dehydrated amorphous SiO2 with strained, exposed Si sites and 1.4 free OH/nm², C atom (bonded to H, O and C) of intact adsorbed benzaldehyde, adsorbate coverage of 0.69 per nm² by PBEsol ΔSCF on r2SCAN+rVV10 geometries (remark: not checked against measurements; one small patch, and a learned potential made the glass; the surface is metastable, as it has a lower form; at best metastable, as a reacted form is lower; less sure, as electrons probably drifted into a level that the hole pulls down) → core-level C 1s binding-energy shift (relative to C bonded to H, O and C in gaseous benzaldehyde) 0.53 eV